N$_3$OTi$_8$(201) surface (space group C2/m, monoclinic) by r2SCAN => γ$_{surf}$ 1.89 J m-2
LiCu15Cd8Si8Se24S8 (space group P1), (100) surface by r2SCAN => γ$_{surf}$ 0.50 J m-2